1. HfZrO4 (HZO) (space group Pc), nitrogen–silicon complex (N_O–Si_Hf), polar orthorhombic phase, Hf and Zr in alternate (001) planes, charge +3, at a 3-fold site of O, C1 symmetry, local vibrational mode: the highest of 2: HSE06 at r²SCAN's lattice (remark: its lab check passed, but had no case like this) harmonic frequency 1027 1/cm
2. VN (vanadium mononitride) (space group P-6m2), nickel-for-nitrogen substitution (Ni_N): PBEsol on r²SCAN geometries (remark: not checked against measurements) solution energy of Ni relative to bulk Ni and N2 7.77 eV
3. an N vacancy with added O near the interface of Al2O3 on GaN(0001), 1.5 Å into the GaN from interface 1, the Ga face, (0001), of GaN against Al2O3: HSE06 (remark: one site in one model; the defect moves or rebonds away from this site; includes a wider rearrangement of the stack; a lower state of another sort isn't counted; not checked against measurements) O BE w.r.t. isolated atom (Fermi level at GaN VB maximum, positive = bound) 3.75 eV
4. Rh substituting for one Co atom at a depth of 0.9 Å in Co/Si-terminated CoSi(100): BEEF-vdW on rescaled rev-vdW-DF2 geometries (remark: the same calculation in rev-vdW-DF2 missed its lab check on pure metals; the clean slab may be magnetic) formation energy of substitutional Rh on the Co site, referenced to solid Rh and ferromagnetic solid Co -0.47 eV
5. 4H-silicon carbide, scandium–oxygen complex (Sc_Si–O_i), 4H polytype, charge +1, C1 but nearly Cs symmetry, local vibrational mode: the highest of 2, mainly a stretch of C-O: r²SCAN (remark: the ground state's spin is unsure) harmonic ¹⁶O → ¹⁸O isotope shift for the defect O atom -28.9 1/cm, isotopic shift Δω in the harmonic approximation (¹³C relative to ¹²C at a site 1.37 Å from the O of the defect) -25.1 1/cm
6. reaction CH2CCHCHCHCHCC* → CCHCHCHCHCC* + CH2* on Al/Cu-terminated θ-CuAl2(101): harmonic transition-state theory on optB88-vdW//rev-vdW-DF2 (remark: the same calculation in rev-vdW-DF2 missed its lab check on barriers; a much lower path may exist) log10 of the forward rate constant in s⁻¹ at 200 °C -2.9, log10 of the forward rate constant in s⁻¹ at 300 °C 0.2, log10 of the forward rate constant in s⁻¹ at 400 °C 2.3, lg(k_rev/s⁻¹) at 300 °C, site-normalised, unit coverages 3.6
7. baddeleyite-type hafnia, gold-for-hafnium substitution (Au_Hf), 1E20 defects/cm3 of charge -3, Au shifted off its lattice site (interstitial-like, adjacent vacancy), phonon scattering by carriers not included: PBEsol (partly with r²SCAN force constants) + T-matrix and Boltzmann transport (remark: the same calculation in r2SCAN missed its lab check on dopants that give free carriers; the defect's scattering is probably a little low; the host's anharmonic force constants fit less well than usual) average inverse relaxation time for phonon-defect scattering at 1.5 THz (force-constant change ΔK only) 140 ns⁻¹, average inverse relaxation time for phonon-defect scattering at 2 THz (force-constant change ΔK only) 140 ns⁻¹, average inverse relaxation time for phonon-defect scattering at 3 THz (force-constant change ΔK only) 120 ns⁻¹, average inverse relaxation time for phonon-defect scattering at 4 THz (force-constant change ΔK only) 110 ns⁻¹, average inverse relaxation time for phonon-defect scattering at 6 THz (force-constant change ΔK only) 140 ns⁻¹, average inverse relaxation time for phonon-defect scattering at 8 THz (force-constant change ΔK only) 160 ns⁻¹
8. uncovered (0001) face of cobalt, S atom (bonded to 3 Co of the surface) of reacted COS (split into CO (on Co) and S (on Co)), 1.19 nm⁻² coverage: r²SCAN ΔSCF on r²SCAN+rVV10 geometries (remark: its lab check passed, but had no case like this; other products may be lower) E_B(S 2p3/2) (E_F = 0, calibrated to one experimental line) 160.85 eV
9. clean α-Al2O3(1-102), surface O atom (bonded to H and 3 Al; donating an H bond to O; 0.1 Å above the adsorbate-free surface's top heavy atom) beside reacted acetylacetone (enol) (split into C5H7O2 (on Al) and H (on O)), 0.82 nm⁻² coverage: r²SCAN ΔSCF on r²SCAN+rVV10 geometries (remark: other products may be lower) O 1s binding energy (referenced to the vacuum level of the adsorbate-free surface, calibrated to one measured line) 538.00 eV, O 1s BE shift from the substrate signal 1.98 eV, O 1s XPS shift due to initial-state effects, measured from the substrate's own peak 1.39 eV, O 1s core-level shift from the substrate line (final-state part only) 0.59 eV
10. Rh (space group Fm-3m), Ca migration by the vacancy mechanism, on Rh's site, paired with a vacancy of Rh: RPBE on r²SCAN geometries (remark: the same calculation in r2SCAN missed its lab check on differences between solutes) intrinsic diffusion activation energy (equilibrium vacancies) 2.91 eV, diffusion activation energy at constant vacancy concentration 1.15 eV
11. NiSi (nickel monosilicide) (space group Pnma), pair of substitutional platinum (replacing nickel) and interstitial hydrogen atoms, MnP structure type, 96-site supercell model, r = 2.16 Å, zero common host neighbors, H next to 2 Ni: RPBE on rescaled r²SCAN geometries (remark: not checked against measurements) binding energy E_b (positive values indicate an attractive interaction) -0.155 eV
12. Si3N4 on the polar faces of Al0.25Ga0.75N, N atom (bonded to 2 H at 1.01 to 1.04 Å and 2 Si at 1.77 to 1.93 Å; 4.1 Å from the defect's centre; 1.4 Å into the amorphous Si3N4 from the interface at the N face (000-1) of Al0.25Ga0.75N) at an N vacancy (charge +3; 3.7 Å into the amorphous Si3N4 from the interface at the N face (000-1) of Al0.25Ga0.75N) in a stack: r²SCAN ΔSCF on HSE06 geometries (remark: atoms' shifts narrowly missed their lab check; one small model of the interface; includes a wider rearrangement of the stack; atoms move off their sites; a bond of the stack has broken) ΔBE (N 1s, same atom, with defect minus without) 2.93 eV
13. reaction Al(N(CH3)2)2(Cp)* → Al(N(CH3)2)(Cp)* + N(CH3)2* on Al-terminated Ni2Al3(10-11): r²SCAN+rVV10//rev-vdW-DF2 (remark: the same calculation in rev-vdW-DF2 missed its lab check) transition-state energy relative to the gas-phase reactant -2.53 eV
14. α-cristobalite SiO2(101) surface with 2.4 OSi(CH3)3 and 2.4 OH groups per nm², C atom (in a molecule with no bond to the surface; bonded to 3 C) of intact adsorbed benzaldehyde, 0.61 nm⁻² coverage: HSE06 ΔSCF on r²SCAN+rVV10 geometries (remark: not checked against measurements; one of several forms of this termination; at best metastable, as a reacted form is lower) core-level C 1s binding-energy shift (relative to C bonded to 3 C in gaseous benzaldehyde) -0.58 eV
15. vitreous Zn2SiO4, reaction Si-O + NH3 → Si-NH2 + H-O of one molecule with one Si-O bond, single Si–O bond (1.63 Å) selected for a low-lying transition state, with the Si under attack coordinated by 4 O and the leaving O coordinated by 1 Si + 2 Zn, angles to the bond 112° and 141°, product state: r²SCAN+rVV10 (remark: a learned potential made the glass; other bonds change too; the attacked bond doesn't fully break) atoms-in-molecules (AIM) charge on the Si undergoing attack 3.22 e, q_Bader(leaving O) -1.46 e, q_Bader(N of the molecule) -1.41 e, Bader charge on the transferred H atom 0.65 e
16. a-In–Ga–Zn–O with cation ratio In:Ga:Zn = 3:2:1, O atom (bonded to 2 In and 1 Ga at 1.85 to 2.19 Å), melt-quench model no. 3, without defects: r²SCAN (remark: such values missed their lab check; a learned potential made the glass) C_Q(¹⁷O) 3.36 MHz, EFG asymmetry parameter η 0.56
17. Al3Ru2 (space group I4/mmm), phosphorus interstitial (P_i), 1 bar P2 atmosphere, in the absence of compound formation: RPBE on rescaled r²SCAN geometries (remark: not checked against measurements) log₁₀ solubility of P (P/host atomic ratio) at 100 °C -27.8, log₁₀ solubility of P (P/host atomic ratio) at 400 °C -17.8, log₁₀ solubility of P (P/host atomic ratio) at 800 °C -13.2
18. uncovered (111) face of palladium, surface Pd atom (bonded to 2 H and 9 Pd; 0.1 Å above the adsorbate-free surface's top heavy atom) beside reacted H2 (split into 2 × H (on Pd)), 0.95 nm⁻² coverage: RPBE ΔSCF on r²SCAN+rVV10 geometries (remark: other products may be lower) E_B(Pd 3d5/2) (E_F = 0, calibrated to one experimental line) 335.24 eV, Pd 3d5/2 BE shift from the substrate signal 0.16 eV
19. hexagonal lanthana, nitrogen–silicon complex (N_O–Si_La), charge +2, at a 4-fold site of O, C1 symmetry, local vibrational mode: the 2nd highest of 5, shared by the defect's N and Si: PBEsol at r²SCAN's lattice (remark: its lab check passed, but had no case like this) harmonic frequency 850 1/cm
20. bare Pt(111), surface Pt atom (bonded to 3 Pt, and to 2 C and Al of the adsorbate; 1.8 Å above the adsorbate-free surface's top heavy atom) beside the adsorbed product of the step AlMe2* → AlMe* + Me* (earlier: AlMe3 monomer dissociates at its bond to Me), coverage 0.94 per nm²: RPBE ΔSCF on r²SCAN+rVV10 geometries (remark: its lab check passed, but had no case like this; one Me had left the Al atom beforehand, which the equation doesn't show; the program warned about the relaxation's electronic state; the product may have lower forms) E_B(Pt 4f7/2) (E_F = 0, calibrated to one experimental line) 71.49 eV, Pt 4f7/2 BE shift from the substrate signal 0.43 eV
21. first transition state in the aqueous cleavage of the Si-B bond of SiH2(OH)-BH3⁻ (a cluster model of boron-doped silicon) by NH2O⁻, 3 further explicit waters, etchant at 1 mol/L, direct path with no adduct; at this point: H transfer: B3LYP-D4/C-PCM (remark: continuum solvation is poor at so high a charge) Si(central)–B(leaving) bond length 2.098 Å, magnitude of the imaginary wavenumber 1196 1/cm
22. SiO2 film on Si3N4, N atom (bonded to 1 H at 1.03 Å and 3 Si at 1.81 to 2.06 Å; 4.8 Å from the defect's centre; 3.2 Å into the amorphous Si3N4 from the other interface) at an N vacancy (charge +1; 5.8 Å into the amorphous Si3N4 from the interface) in a stack: PBEsol ΔSCF on HSE06 geometries (remark: atoms' shifts narrowly missed their lab check; one small model of the interface; atoms move off their sites; a lower structure may be missing) ΔBE (N 1s, same atom, with defect minus without) 1.98 eV, initial-state component of the N 1s CLS vs. the same atom in the defect-free cell 2.59 eV, final-state contribution to the N 1s core-level shift relative to the same atom without the defect -0.61 eV
23. reaction Ir(MeCp)(chd)* → Ir(cyclo[C(CH2)CHCHCHCH])(chd)* + H* on Ir(211) precovered with 5.5 H per nm², 1.82 nm² cell, chd: 1,3-cyclohexadiene: rev-vdW-DF2 (remark: this method missed its lab check on clean surfaces' barriers; it binds differently on the clean surface) difference in gas-referenced transition-state energy between the covered and clean surfaces (covered − clean) 0.50 eV
24. HfN (space group Fm-3m), in shear on (110) along [1-10], other stresses relaxed: r²SCAN (remark: past the first instability in r2SCAN) stored elastic energy under 10.5% shear deformation 95.3 meV/atom, stored elastic energy under 14% shear deformation 160.1 meV/atom, stored elastic energy under 16.2% shear deformation 202.7 meV/atom, stored elastic energy under 17.5% shear deformation 228.0 meV/atom, stored elastic energy under 19.2% shear deformation 261.2 meV/atom, stored elastic energy under 21% shear deformation 293.6 meV/atom